First-principles data

Compound & Symmetry & System & Theory & Remark & Result \\
\hline
monoclinic hafnium oxide & - & (Ta_{Hf}–Zr_{Hf}) defect complex, charge 0, spin 1/2, about C1 symmetry, nucleus: O with 1 Ta at 2.01 Å and 2 Hf at 2.08 to 2.13 Å, 2.01 Å from the atom with the most spin & HSE06 & - & principal component of A(¹⁷O) with the smallest absolute value -1.43 MHz; ¹⁷O A-tensor eigenvalue of intermediate magnitude 6.20 MHz; principal component of A(¹⁷O) with the largest absolute value 8.81 MHz; core-polarisation term of the isotropic ¹⁷O HFCC 0.04 MHz \\
HfZrO4 (HZO) & Pc & (Si_{Hf}–W_{Hf}) defect complex, polar orthorhombic phase, Hf and Zr in alternate (001) planes, charge 0, spin 1, about C1 symmetry, nucleus: Hf with 7 O at 2.03 to 2.30 Å, 3.74 Å from the atom with the most spin & PBEsol on HSE06 geometries & - & integrated spin magnetization in the atom's Voronoi volume 0.020 electrons \\
gas-phase dissociative ionization e⁻ + Pt(OH)(hfac) → Pt(hfac)⁺ + OH + 2 e⁻ & - & hfac: hexafluoroacetylacetonato & PBE0-D3(BJ)//ωB97X-D3(BJ) & not checked against measurements & thermochemical threshold at 0 K 11.51 eV \\
Si-N bond-breaking reaction in wet etching of silicon nitride by aqueous H3PO4 plus H3O⁺ (cluster model Si(NH2)2(OH)-N(SiH3)2) & - & microsolvated by 3 additional H2O, c(preassociated etchant) = 1 mol/L, competing associative path, not the lowest path found & LC-ωPBE-D3(BJ)/SMD//B3LYP-D4 & this method missed its lab check; ωB97M-V's Si-N barriers are far below those from measured etch rates & effective activation Gibbs energy at 25 °C (maximum rise above the lowest preceding minimum, reactants included) 30.9 kJ/mol \\